First-principles data

We ran r²SCAN-L on Y5N (R-3m) (-2.25% uniaxial strain along [1-100]) and found that its average DOS within approximately ±0.2 eV of the Fermi level is 1.070 states/eV per atom.
We ran MS0 on rhombohedral RhScH6 (R-3m) (at the lattice parameters of YRhH6) and found that its calculated smallest direct gap is 1.333 eV.
When hexagonal NiMn4C2As (P-6m2) ((11-20)-plane biaxial strain: +0.8%) is calculated with DFT (PBEsol), the lattice parameter a is 2.901 angstrom, the c-axis length is 11.63 angstrom, the mass density is 7.449 g/cm^3, the avg. NN distance rNN is 2.090 angstrom, the shortest center-to-vertex distance in the C coordination polyhedron is 1.938 angstrom and the longest C–X distance (X = first-shell neighbor) is 1.985 angstrom.
When tetragonal TaCs3Se4 (I-42m) is calculated with hybrid DFT (HSE06), the electron effective mass m* is 0.85 m₀.
When Zn2SnSiO6 (R3) is calculated with HISS, the electron effective mass m* is 0.32 m₀.
We ran DFT (PBEsol) on monoclinic MoHf2Si2 (C2/m) and found that its mass density is 10.12 g/cm^3, its avg. NN distance rNN is 2.511 angstrom, its lattice parameter a is 10.87 angstrom, its b-axis length is 3.577 angstrom, its c-axis length is 9.802 angstrom and its ∠(a, c) of the conventional cell is 118.7 °.
When rhombohedral InLa2Te (R-3m) is calculated with hybrid DFT (HSE06), the single-crystal elastic constant C13 is 42.50 GPa, the single-crystal elastic constant C33 is 78.62 GPa, the single-crystal elastic constant C44 is 44.06 GPa, the ν_VRH is 0.304, the longitudinal sound speed in the polycrystalline material is 3.586 km s⁻¹ and the shear sound speed (polycrystalline) is 1.904 km s⁻¹.
When tetragonal Pd4PtCo4 (I4/mmm) is calculated with DFT (PBEsol), the mass density is 12.21 g/cm^3, the avg. NN distance rNN is 2.493 angstrom, the lattice parameter a is 7.871 angstrom, the c-axis length is 3.759 angstrom and the average Pd-site bond length (12 nearest neighbors) is 2.659 angstrom.
We ran PET-OMAD-S (machine-learned potential) on Zr2Pd2InAs (I-42d) and found that its formation energy is -0.72 eV atom⁻¹.
We ran DFT (r2SCAN) on hexagonal MoNb2Ta2P5 (P-6m2) and found that its calculated bandgap energy is 0.00 eV.
When monoclinic SiSe2 (silicon(IV) selenide) (P2_1/c) is calculated with DFT (r2SCAN), the hole effective mass (harmonic mean over directions) is 1.220 m₀.
When tetragonal Sn3AlLa12 (P4/mmm) is calculated with hybrid DFT (HSE06), the average DOS within approximately ±0.4 eV of the Fermi level is 0.931 states/eV per atom.
We ran GAM on In4Al2P3As3 (P3m1) and found that its shear sound speed (polycrystalline) is 2.800 km s⁻¹ and its Debye temperature ΘD from the average sound velocity is 311.2 K.
When orthorhombic PdCs2F3Cl (Amm2) is calculated with PET-MAD-S 1.6 (machine-learned potential), the softest optical mode frequency at q = 0 (negative if unstable) is 54.35 cm^-1.
When tetragonal CuSc2Mg2 (I4/mmm) is calculated with DFT (PBEsol), the softest optical mode frequency at q = 0 (negative if unstable) is 117.6 cm^-1.
We ran mBEEF on tetragonal Fe5Ta4Ti (P4/mmm) (+2.4% (001) biaxial strain, out-of-plane dimension fixed) (remark: doubtful) and found that its net magnetic moment μ is 0.44 μB per atom.